With BLYP, we obtain for a thin film exposing the (11-20) face of Pd2SbY (about 11 Å thick (on the ordered crystal's own axes), with Ni for the outermost Pd) an E_vac − E_F of 3.25 eV.

Calculations on the ordered Ga0.5Al0.5As (11-20) surface (space group P-3m1, no. 164) (5.6 Å film) with PBEsol (remark: doubtful: the cell's symmetry or starting geometry may have kept it from a lower structure) yield an E_vac − E_F of 5.18 eV.

Calculations on the Ru5Sc6Sn (001) surface (space group Immm, no. 71) (13.5 Å film) with HSE06 yield an E_vac − E_F of 3.89 eV.

Calculations on the ordered TiIn0.8Al0.2 (110) surface (space group P4/mmm, no. 123) (8.3 Å film) with r²SCAN yield an E_vac − E_F of 4.14 eV.

With HSE06, we obtain for the Co3TaTi2 (001) surface (space group Imma, no. 74) (5.9 Å film) an E_vac − E_F of 4.24 eV.

With r2SCAN+rVV10, we obtain for the GeNiTa (001) surface (space group Pnma, no. 62) (14.2 Å film) an E_vac − E_F of 4.42 eV.

Calculations on the C2Nb4SnZn (11-20) surface (space group P-6m2, no. 187) (6.3 Å film) with PBEsol yield an E_vac − E_F of 3.73 eV.

Calculations on the Al2O5V (010) surface (space group Cmcm, no. 63) (9.3 Å film) with PBEsol yield an E_vac − E_F of 4.64 eV.

Calculations on the AlIrMn2 (110) surface (space group F-43m, no. 216) (8.3 Å film) with SCAN+rVV10 yield an E_vac − E_F of 4.69 eV.

With TASK, we obtain for a thin film exposing the (110) face of NiV (about 9 Å thick ({100} on the underlying cubic axes)) an E_vac − E_F of 3.99 eV.

Calculations on the Ag6BaSr2 (10-10) surface (space group P6/mmm, no. 191) (21.4 Å film) with HSE06 yield an E_vac − E_F of 3.19 eV.

With r2SCAN+SOC, we obtain for the C4RuSr3 (010) surface (space group C2/m, no. 12) (5.6 Å film) an E_vac − E_F of 3.37 eV.